Computed values

According to scalar-relativistic r2SCAN, an isolated neutral P–In atom pair (lowest electronic state found, interaction energy divided by the bare nuclear Coulomb repulsion) (remark: not checked against measurements) has a screening function at r = 0.6 Å of 0.0451, a screening function at r = 0.7 Å of 0.0322, a screening function at r = 0.8 Å of 0.0222, a screening function at r = 0.9 Å of 0.0152, a screening function at r = 1 Å of 0.0105 and a screening function at r = 1.1 Å of 0.00743.
At the PBE0-D3(BJ)/SMD//B3LYP-D4 level, the aqueous cleavage of the Ge-O bond of Ge(OH)3-OGeH3 (a cluster model of GeO2) by HF with H3O⁺ (3 further explicit waters, etchant at 1 mol/L, its parts already together, associative path) (remark: this method missed its lab check) shows a G_rel of the product complex (25 °C, reference: infinitely separated reactants) of 7.5 kJ/mol.